Computed values

Task: estimate the r2SCAN+rVV10 result for Co-doped m-HfO2 (P21/c), 9.38 cat% Co, with 4.69% compensating O vacancies (fully relaxed Hf29Co3O61 supercell, one special quasi-random structure).
Answer: average Bader charge of Co 1.37 e, average Bader charge of Hf 2.71 e and average Bader charge of O -1.36 e